PtAu2 (space group P-3m1), neutral O interstitial, 27-atom cell by rMS-RPBEl → density of states within about 0.4 eV of the Fermi energy 0.444 states/eV per atom
ScRhPt₂ (space group P4/mmm), Hf substitutional on Sc (HfSc), 1-in-8 replacement by r²SCAN+SOC → density of states within about 0.4 eV of the Fermi energy 0.734 states/eV per atom
Sc₂Ag₃ (space group I4/mmm), neutral Sc vacancy (VSc), 25 atoms per supercell by OFR2 → density of states within about 0.4 eV of the Fermi energy 0.661 states/eV per atom
MoAl₁₂ (space group Im3̄) by r²SCAN+SOC → density of states within about 0.4 eV of the Fermi energy 0.315 states/eV per atom
CaCuBN (space group P4/nmm) by rev-vdW-DF2 → density of states within about 0.4 eV of the Fermi energy 0.259 states/eV per atom
rutile IrO₂, Te substitutional on Ir (TeIr), 1-in-16 replacement by r²SCAN+D3(BJ)-ATM → density of states within about 0.4 eV of the Fermi energy 0.436 states/eV per atom
MgCrPd₆ (space group P4/mmm) by r²SCAN → density of states within about 0.4 eV of the Fermi energy 0.912 states/eV per atom, largest on-site spin moment 3.481 Bohr magnetons
WFe₄Zn (space group F4̄3m), Mn substitutional on Fe (MnFe), 1-in-16 replacement by r²SCAN → density of states within about 0.4 eV of the Fermi energy 0.593 states/eV per atom, spin polarisation of the electronic states near the Fermi level 18.09 %, total spin magnetic moment of the cell 29.97 Bohr magnetons, largest on-site spin moment 2.302 Bohr magnetons
Sc₂Ni₃Ge₂ (space group Cm) by BEEF-vdW → density of states within about 0.4 eV of the Fermi energy 0.671 states/eV per atom
TaWS₂Se₂, neutral S vacancy (VS) (next to 2 Ta and 1 W) in a sheet, 36 atoms per supercell by LDA (remark: doubtful: the average over energy may be far from the value at the Fermi level itself, and can even change the other way) → density of states within about 0.4 eV of the Fermi energy 0.408 states/eV per atom
Rh5Ge2Si (space group Pbam), In substituting for Si, 1 in 4 by vdW-DF2 → density of states within about 0.4 eV of the Fermi energy 0.538 states/eV per atom
Ta₄Mn₅Al (space group P4/mmm), neutral Ta vacancy (VTa) (8-fold site), 40 atoms per supercell by r²SCAN+rVV10 → density of states within about 0.4 eV of the Fermi energy 0.598 states/eV per atom, spin polarisation of the electronic states near the Fermi level -27.94 %, total spin magnetic moment of the cell 17.74 Bohr magnetons, largest on-site spin moment 2.713 Bohr magnetons